DFT results

Q: What does DFT (PBEsol) give for neutral Vac_Zr in zirconium niobium carbide (Zr2Nb2C3) [R-3m] (28-atom host supercell)?
A: The density of electronic states g(E) within roughly 0.4 eV on either side of the Fermi level is 0.493 states/eV per atom.